First-principles data

Task: estimate the binary-encounter-Bethe (BEB) theory on Hartree-Fock orbitals with an ωB97M-V threshold result for gaseous CoCl2(OH) (name: dichloro(hydroxo)cobalt) (remark: not checked against measurements; Hartree-Fock's electronic state may differ from DFT's).
Answer: Maxwellian electron-impact ionization rate coefficient at T_e = 2 eV 1.1e-16 m³/s, Maxwellian electron-impact ionization rate coefficient at T_e = 3 eV 1.3e-15 m³/s, Maxwellian electron-impact ionization rate coefficient at T_e = 5 eV 1e-14 m³/s and Maxwellian electron-impact ionization rate coefficient at T_e = 10 eV 6.2e-14 m³/s

Q: What does binary-encounter-Bethe (BEB) theory on Hartree-Fock orbitals with an ωB97M-V threshold give for gaseous SnCl2(NH2)2 (name: diamidodichlorotin) (remark: not checked against measurements)?
A: The Maxwellian electron-impact ionization rate coefficient at T_e = 2 eV is 2.3e-16 m³/s, the Maxwellian electron-impact ionization rate coefficient at T_e = 3 eV is 2.3e-15 m³/s, the Maxwellian electron-impact ionization rate coefficient at T_e = 5 eV is 1.7e-14 m³/s and the Maxwellian electron-impact ionization rate coefficient at T_e = 10 eV is 9.4e-14 m³/s.

Q: What does binary-encounter-Bethe (BEB) theory on Hartree-Fock orbitals with an ωB97M-V threshold give for gaseous ScCl3(NH3) (name: amminetrichloroscandium) (remark: not checked against measurements; Hartree-Fock's electronic state may differ from DFT's)?
A: The Maxwellian electron-impact ionization rate coefficient at T_e = 2 eV is 2.6e-16 m³/s, the Maxwellian electron-impact ionization rate coefficient at T_e = 3 eV is 2.7e-15 m³/s, the Maxwellian electron-impact ionization rate coefficient at T_e = 5 eV is 2e-14 m³/s and the Maxwellian electron-impact ionization rate coefficient at T_e = 10 eV is 1.1e-13 m³/s.

Task: estimate the binary-encounter-Bethe (BEB) theory on Hartree-Fock orbitals with an ωB97M-V threshold result for gaseous Zn(OSiMe3)2 (name: bis(trimethylsiloxo)zinc) (remark: not checked against measurements).
Answer: Maxwellian electron-impact ionization rate coefficient at T_e = 2 eV 3.8e-16 m³/s, Maxwellian electron-impact ionization rate coefficient at T_e = 3 eV 3.8e-15 m³/s, Maxwellian electron-impact ionization rate coefficient at T_e = 5 eV 2.9e-14 m³/s and Maxwellian electron-impact ionization rate coefficient at T_e = 10 eV 1.7e-13 m³/s

Q: What does binary-encounter-Bethe (BEB) theory on Hartree-Fock orbitals with an ωB97M-V threshold give for gaseous CrF2 (name: chromium difluoride) (remark: not checked against measurements; Hartree-Fock's electronic state may differ from DFT's)?
A: The Maxwellian electron-impact ionization rate coefficient at T_e = 2 eV is 3.5e-17 m³/s, the Maxwellian electron-impact ionization rate coefficient at T_e = 3 eV is 3.8e-16 m³/s, the Maxwellian electron-impact ionization rate coefficient at T_e = 5 eV is 3.4e-15 m³/s and the Maxwellian electron-impact ionization rate coefficient at T_e = 10 eV is 2.3e-14 m³/s.

Task: estimate the binary-encounter-Bethe (BEB) theory on Hartree-Fock orbitals with an ωB97M-V threshold result for gaseous Ti(SiCl3)Cl3 (name: trichloro(trichlorosilyl)titanium) (remark: not checked against measurements; Hartree-Fock's electronic state may differ from DFT's).
Answer: Maxwellian electron-impact ionization rate coefficient at T_e = 2 eV 2.9e-16 m³/s, Maxwellian electron-impact ionization rate coefficient at T_e = 3 eV 3.1e-15 m³/s, Maxwellian electron-impact ionization rate coefficient at T_e = 5 eV 2.5e-14 m³/s and Maxwellian electron-impact ionization rate coefficient at T_e = 10 eV 1.5e-13 m³/s

Q: What does binary-encounter-Bethe (BEB) theory on Hartree-Fock orbitals with an ωB97M-V threshold give for gaseous CH2F (name: fluoromethyl radical) (remark: not checked against measurements)?
A: The Maxwellian electron-impact ionization rate coefficient at T_e = 2 eV is 7.1e-17 m³/s, the Maxwellian electron-impact ionization rate coefficient at T_e = 3 eV is 5.1e-16 m³/s, the Maxwellian electron-impact ionization rate coefficient at T_e = 5 eV is 3.2e-15 m³/s and the Maxwellian electron-impact ionization rate coefficient at T_e = 10 eV is 1.9e-14 m³/s.

Q: What does binary-encounter-Bethe (BEB) theory on Hartree-Fock orbitals with an ωB97M-V threshold give for gaseous TaO(OMe) (name: methoxooxotantalum) (remark: not checked against measurements; Hartree-Fock's electronic state may differ from DFT's; spin-contaminated)?
A: The Maxwellian electron-impact ionization rate coefficient at T_e = 2 eV is 8.3e-16 m³/s, the Maxwellian electron-impact ionization rate coefficient at T_e = 3 eV is 4.2e-15 m³/s, the Maxwellian electron-impact ionization rate coefficient at T_e = 5 eV is 1.9e-14 m³/s and the Maxwellian electron-impact ionization rate coefficient at T_e = 10 eV is 8.1e-14 m³/s.

Task: estimate the binary-encounter-Bethe (BEB) theory on Hartree-Fock orbitals with an ωB97M-V threshold result for gaseous MgMe(NH2) (name: amido(methyl)magnesium) (remark: not checked against measurements).
Answer: Maxwellian electron-impact ionization rate coefficient at T_e = 2 eV 4.3e-16 m³/s, Maxwellian electron-impact ionization rate coefficient at T_e = 3 eV 2.9e-15 m³/s, Maxwellian electron-impact ionization rate coefficient at T_e = 5 eV 1.6e-14 m³/s and Maxwellian electron-impact ionization rate coefficient at T_e = 10 eV 7.2e-14 m³/s

Task: estimate the binary-encounter-Bethe (BEB) theory on Hartree-Fock orbitals with an ωB97M-V threshold result for gaseous Mo(EtCp)(CO) (name: carbonyl(ethylcyclopentadienyl)molybdenum) (remark: not checked against measurements; Hartree-Fock's electronic state may differ from DFT's).
Answer: Maxwellian electron-impact ionization rate coefficient at T_e = 2 eV 1.8e-15 m³/s, Maxwellian electron-impact ionization rate coefficient at T_e = 3 eV 9e-15 m³/s, Maxwellian electron-impact ionization rate coefficient at T_e = 5 eV 4.2e-14 m³/s and Maxwellian electron-impact ionization rate coefficient at T_e = 10 eV 1.8e-13 m³/s

Q: What does binary-encounter-Bethe (BEB) theory on Hartree-Fock orbitals with an ωB97M-V threshold give for gaseous TiO(OH)2 (name: dihydroxooxotitanium) (remark: not checked against measurements; its ionization threshold is unsure; Hartree-Fock's electronic state may differ from DFT's)?
A: The Maxwellian electron-impact ionization rate coefficient at T_e = 2 eV is 9.2e-17 m³/s, the Maxwellian electron-impact ionization rate coefficient at T_e = 3 eV is 9.8e-16 m³/s, the Maxwellian electron-impact ionization rate coefficient at T_e = 5 eV is 7.8e-15 m³/s and the Maxwellian electron-impact ionization rate coefficient at T_e = 10 eV is 4.7e-14 m³/s.

Q: What does binary-encounter-Bethe (BEB) theory on Hartree-Fock orbitals with an ωB97M-V threshold give for gaseous SnH3(iPr) (name: trihydrido(isopropyl)tin) (remark: not checked against measurements)?
A: The Maxwellian electron-impact ionization rate coefficient at T_e = 2 eV is 3.3e-16 m³/s, the Maxwellian electron-impact ionization rate coefficient at T_e = 3 eV is 2.7e-15 m³/s, the Maxwellian electron-impact ionization rate coefficient at T_e = 5 eV is 1.8e-14 m³/s and the Maxwellian electron-impact ionization rate coefficient at T_e = 10 eV is 9.6e-14 m³/s.